1. Ir(111) covered by a quarter monolayer of fcc-hollow O in a (2×2) structure, band of the antisymmetric Ru-C stretch of CH bonded to two C and Ru (mixed with the symmetric Ir-C stretch of CH bonded to two C and Ir; skeletal bend at CH bonded to two C and Ru; 2 modes per cell) at the reacting site after the step RuCp2 → Ru(C5H5)* + C5H5*, cell area 1.0 nm²: GGA-PBEsol (remark: the product may have lower forms) average length of the stretching bonds 2.178 angstrom
2. wz-GaN:Zn,Ge with 25% Zn and 25% Ge as percentages of all cation sites, fully relaxed Ga24Zn12Ge12N48 supercell, one special quasi-random structure: r2SCAN+rVV10 effective CN of Ga 3.9, mean bond length of gallium atoms 1.940 angstrom, effective CN of Zn 3.9, mean bond length of zinc atoms 2.012 angstrom, effective CN of Ge 3.9, mean bond length of germanium atoms 1.870 angstrom
3. tantalum aluminum carbide (Ta2AlC) (#194), V_Ta–Cl complex, Cl coordination: 3 Al + 1 Ta: r²SCAN (remark: rough, from a coarse k-mesh) relaxation volume ΔV_rel 7.3 Å^3
4. germanium vacancy (V_Ge) near the interface of SiO2 with (001)-oriented Si0.5Ge0.5 biaxially strained to match silicon, 9.1 angstroms inside the Si0.5Ge0.5 from interface 2, at a site with 2 Ge and 2 Si bonds: HSE (remark: one site in one model; a nearby site is lower; a lower state of another sort isn't counted; not converged with the cell's size; this method missed its lab check) (-1/-2) charge transition level above the VBM of Si0.5Ge0.5 0.50 eV, (-1/-2) charge transition level below the CBM of Si0.5Ge0.5 0.24 eV, ε(-1/-2) − E_VBM, a-SiO2 5.20 eV, (-1/-2) charge transition level below the CBM of amorphous SiO2 2.27 eV
5. titanium silicide (TiSi2) (#63), freestanding 4.28-nm-thick (010)-oriented thin film, 31 atomic layers, Si termination top and bottom, bulk-truncated d12(Si–Ti) = 1.99 Å: PBEsol on rescaled r2SCAN geometries DOS at EF 0.341 states/(eV atom)
6. SiH2Cl2 on β-Si3N4(0001) (6.0 Cl/nm², 6.0 NH/nm²), molecular adsorption, coverage 0.67 nm⁻²: r2SCAN+rVV10 slab deformation energy 0.00 eV, ΔE_def of the adsorbate 0.00 eV, interaction energy between the distorted adsorbate and distorted surface -0.24 eV, E_ads,nl (nonlocal dispersion part of the adsorption energy) -0.18 eV, ΔZPE_ads 0.01 eV, harmonic wavenumber of the highest-frequency adsorbate mode 2278 cm^-1
7. Ge(100)-(2×1) with 0.5 ML SH and 0.5 ML H (one of each on every dimer, SH all on one side of the row), band of the Ge-S stretch of SH bonded to Ge (4 modes per cell), cell area 1.3 nm²: GGA-PBEsol average length of the stretching bonds 2.249 angstrom
8. wet-etch step in which H3PO4 in water breaks the In-O bond of the In2O3 cluster model InF2(H2O)-OIn(OH)2(H2O), plus 3 explicit H2O, etchant conc. 1 M, route beginning with attachment of the incoming group to the metal: r2SCAN-D4/SMD//B3LYP-D4 (remark: this method missed its lab check; includes the metal's uptake of water; the metal may hold too few waters; forms with a further bridge, which can be much lower, were left out) free energy of the pre-reaction complex with respect to the isolated reactants at 25 °C -120.0 kJ/mol, G_rel of the 1st TS (forming In–O bond, 25 °C, zero at separated reactants) -105.4 kJ/mol, intermediate free energy referenced to the free reactants (bond not yet broken, entering group other than water bonded to the metal, 25 °C) -136.4 kJ/mol, relative Gibbs energy of TS2 (In-O cleavage and H transfer, 25 °C, separated reactants = 0) -112.1 kJ/mol, free energy of the product complex with respect to the isolated reactants at 25 °C -113.2 kJ/mol
9. polar orthorhombic (Pca21) ZrO2 with V on 12.5% of the cation sites and N on 6.25% of the anion sites, stress-free, one quasi-random Zr28V4O60N4 cell, uniform polarization reversal with the polar and spacer layers swapping roles: GGA-PBEsol (remark: not checked against measurements; the polar phase is strongly distorted; a more distorted form of the stress-free polar phase is lower) ferroelectric switching barrier 21.4 meV per formula unit, ΔE(reversed − initial), same dopant site occupancy 18.1 meV per formula unit, Psp (half the switching charge along c) 34.3 μC/cm2
10. amorphous InGaZnO_x (In/Ga/Zn molar ratio 1/1/2), H atom (neighbours Ga at 1.64 Å (which has 4 O), In at 2.21 Å (4 O); nearest O at 2.40 and 2.51 Å) at interstitial H (charge -1; as H on metal; nearest metals Ga at 1.6 Å, In at 2.2 Å, Zn at 2.6 Å, Zn at 2.7 Å and Ga at 3.6 Å): HSE06 on r2SCAN geometries (remark: such values missed their lab check, which had only other elements; a learned potential made the glass; usually not the lowest form at this charge; includes a lasting rearrangement of the glass) electric quadrupole coupling constant C_Q of the ²H nucleus 0.052 MHz, EFG asymmetry parameter η 0.37
11. Ti3SiC2 (#194), palladium interstitial: r²SCAN (remark: not checked against measurements) E_sol(Pd) vs. bulk Pd 0.38 eV
12. bcc W Σ7(321)[-111] symmetric tilt GB with N solute, solute in interstitial positions, 5.32 per nm² of boundary area: r2SCAN + Landauer transport (remark: this method missed its lab check on pure metals' clean boundaries; may not be converged) ΔRA relative to the clean boundary 0.43 fΩ m², resistance–area product (RA) 1.60 fΩ m², mean reflection coefficient for electrons 57.2 %, G/A (Landauer) 0.3562 ×10¹⁵ S/m²
13. In on Hf's site near the interface of amorphous HfO2 on amorphous InGaZnO4, 2.1 Å into the amorphous HfO2 from interface 1, at a site bonded to 7 O: HISS (remark: one site in one model; involves a charge at which the stack's own anions bond to each other; the same calculation in HSE06 missed its lab check) effective electron correlation energy, U_eff, of the defect in charge state 0 -0.81 eV
14. alpha-GaN, vacancy–scandium defect pair (V_N–Sc_Ga), charge -1, spin 1, about Cs symmetry, nucleus: Ga with 4 N at 1.92 to 1.95 Å, 5.42 Å from the atom with the most spin, mean of 2 alike: r2SCAN on HSE06 geometries (remark: the ground state is unsure) nuclear quadrupole coupling constant (NQCC) of gallium-69 -5.41 MHz, Voronoi spin population of the atom 0.011 electrons
15. metathesis reaction ReCl5 + SiH2Cl2 → ReHCl4 + SiHCl3 in the gas phase: transition-state theory with Eckart tunneling on ωB97M-V//ωB97X-D3(BJ) (remark: not checked against measurements; strong spin-orbit coupling is left out) log10 k_HPL at 100 °C (k in cm³/molecule/s) -22.6, log10 k_HPL at 200 °C (k in cm³/molecule/s) -21.0, log10 k_HPL at 300 °C (k in cm³/molecule/s) -19.9, log10 k_HPL at 400 °C (k in cm³/molecule/s) -19.2
16. monoclinic Ga2O3, substitutional phosphorus on the gallium site, Ga tetrahedral site, q = +2: HSE06 (partly with r2SCAN force constants) + T-matrix (remark: not checked against measurements; the defect's scattering is probably a little low; a charged defect's resonance can depend on the cell's size) lowest frequency of resonant phonon scattering, identified from phase shifts, sharp or broad 3.1 THz
17. Ru (#194), interstitial-interstitial N–O complex, 96-site supercell, pair separation 3.16 Å, 1 common host neighbor, N coordinated by 6 Ru and O by 4 Ru: RPBE on rescaled r2SCAN geometries (remark: not checked against measurements) binding energy (positive for attraction) -0.134 eV
18. Cu3Pd intermetallic (#221), (100) facet, L12 structure, 18.4 Å slab, relaxed in the 1×1 cell, cut between atomic planes 1.84 Å apart, with Cu outermost on one side and Cu and Pd on the other, on the side cut with Cu outermost, for the Cu atom 1.78 Å below the outermost atom: r²SCAN out-of-plane displacement Δz from the bulk site (positive outward) 0.02 angstrom, in-plane displacement from the bulk position 0.00 angstrom, q_Bader 0.14 e, minimum Cu-Cu distance 2.559 angstrom
19. hydroxylated hexagonal La2O3(0001) surface with 10.0 OH/nm², band of the O-H stretch of weakly hydrogen-bonded OH bonded to three La (the lower in wavenumber of 2 such; one mode per cell) at the reacting site before the step O-H* + MoO2Cl2 → O-MoO2Cl* + HCl, cell area 1.2 nm²: GGA-PBEsol (remark: not checked against measurements; one of several forms of this termination; rough, from few k-points) IR intensity per cell summed over both in-plane directions 60 km/mol
20. Ni2Al3 intermetallic (#164), vacancy-assisted sodium migration, Ni sublattice, paired with V_Ni, rich limits at the elemental references or the onset of spontaneous vacancy formation, other compounds not considered: optB86b-vdW on r2SCAN geometries (remark: the same calculation in r2SCAN missed its lab check; an upper bound; diffusion in real samples may be far faster) Ni-rich activation energy for diffusion via equilibrium vacancies 3.29 eV, Al-rich activation energy for diffusion via equilibrium vacancies 1.74 eV
21. reaction Rh(acac)(cod)* → Rh(cyclo[CCH2CH2CHCHCH2CH2CH])(acac)* + H* on Rh(211) precovered with 1.1 acac per nm², 1.78 nm² cell, acac: acetylacetonate, cod: 1,5-cyclooctadiene: r2SCAN+rVV10//rev-vdW-DF2 (remark: the same calculation in rev-vdW-DF2 missed its lab check on clean surfaces' barriers; the slab's lower magnetic state isn't used) activation energy from the adsorbed reactant 0.31 eV, Ea,app (from the gas-phase reactant) -3.89 eV
22. Ga substituting for Hf near the a-HfO2/a-InGaZn4O7 interface, a-HfO2 side, 1.0 Å from interface 1, site with 7 O nearest neighbors: r²SCAN (remark: one site in one model; the glass itself may hold the carrier; includes a wider rearrangement of the stack; involves a charge at which the stack's own anions bond to each other; not converged with the cell's size; the same calculation in HSE06 missed its lab check) ε(+1/-1) − E_VBM, a-InGaZn4O7 0.59 eV
23. BN, primary N recoil, h-BN structure, bonded to 3 B, 192-atom cell, 0 K, r2SCAN+rVV10 lattice parameters, PKA direction [1 -0.27 -0.73 -0.74] in four-index notation, 64° off-bond, 0.7 Å impact parameter on the B atom 4.0 Å ahead: r2SCAN molecular dynamics maximum excursion d_max of the primary knock-on atom (PKA) following a recoil of 29.7 eV 3.15 angstrom
24. α-cristobalite SiO2(101) with a single-silanol density of 4.9 nm⁻², band of the torsion of OH bonded to Si (mixed with the bend of OH bonded to Hf; one mode per cell) at the reacting site after the step O-Hf(C5H5)(OH)2* + H2O → O-Hf(OH)3* + CpH (earlier: HfCp(NMe2)3 binds at O-H and loses NMe2 as HNMe2, then H2O replaces the grafted group's NMe2 with OH, releasing HNMe2 (twice)), cell area 1.6 nm²: GGA-PBEsol (remark: such values missed their lab check in r2SCAN+rVV10; the product may have lower forms) vibrational frequency in the harmonic approximation 980 cm^-1